Calculated properties

[DD-RSH-CAM] Mg3WN4 (Pmn21), substitutional Nb impurity at the W site (Nb_W): (3+/2+) charge transition level above the VBM = 0.64 eV, (3+/2+) charge transition level below the CBM = 4.93 eV, (2+/0) charge transition level above the VBM = 1.13 eV, (2+/0) charge transition level below the CBM = 4.44 eV, (0/-) charge transition level above the VBM = 1.19 eV, (0/-) charge transition level below the CBM = 4.38 eV
[r²SCAN with HSE06 band edges] CaGeSiO5 (C2/c), Fe on Ge's site, in the growth that favours it most (remark: further charges may be stable): formation energy in the +1 charge state with the Fermi level at the valence band maximum = -0.35 eV, formation energy in the 0 charge state with the Fermi level at the valence band maximum = 0.84 eV, formation energy in the -1 charge state with the Fermi level at the valence band maximum = 3.32 eV, formation energy in the -2 charge state with the Fermi level at the valence band maximum = 8.23 eV